DFT results

[r²SCAN] VW3Pd2 (space group P4mm): bulk elastic modulus = 256 GPa
[LDA] Ta₂WMo(110) slab (space group #123), 9.1 Å thick film: work function φ = 4.9 eV
[r²SCAN+rVV10] SnGe₂Si₅ (space group #25), Ga-on-Ge substitution (site 2 of 2), substitution level 1/8: substitution energy = 0.4 eV
[HSEsol] ZnSeF (space group C2), (100) surface, 10.2 Å film (remark: doubtful: it includes the strain energy of another functional's geometry): specific surface energy = 0.3 J m-2
[r²SCAN] LaNiRuGe₂ (space group #22): Debye temperature from elastic constants = 358.7 K
[PBEsol] Ba₂ZnIn (space group #225): average volume per atom = 34 Å^3/atom
[r²SCAN] Y₃Au₂Ag₃ (space group #157), neutral Y vacancy defect, supercell of 24 atoms: avg. 1NN radial relaxation around the defect (+ outward, − inward) = 0.033 Å, maximum host-atom displacement Δr_max = 0.300 Å
[HSE12] Rh₂Al₃ (space group #164), neutral interstitial Rh, supercell of 30 atoms: DOS within ~0.4 eV of E_F = 0.281 states/eV per atom
[PBEsol] Ti₂FeIr₂PdAl₂ (space group #115), neutral Fe-on-Al antisite, supercell of 32 atoms: DOS within ~0.4 eV of E_F = 0.548 states/eV per atom, spin polarization near the Fermi level = 1.33 %, total spin moment per cell = 4.925 Bohr magnetons, maximum local spin moment = 2.753 Bohr magnetons
[r²SCAN] YInSe₂ (space group #166), Hf-on-Y substitution, substitution level 1/7: substitution energy = 2.6 eV
[PBEsol] Pb₂Cd₆Se₄TeS₃ (space group #42): E_f = -0.5 eV/atom
[r²SCAN] CuGe (space group #194): unit cell dimension a = 3.795 Å, lattice parameter c = 4.893 Å